Calculated properties

HSE06 gives a (11-20) slab of rhombohedral ordered PbS0.75Se0.25 in R-3m, No. 166 (slab thickness = 10.7 Å) an IP of 4.8 eV.
LDA gives a nanosheet of trigonal InGaSeTe in P3m1, No. 156 (3 layers thick) (remark: doubtful) an IP of 5.1 eV.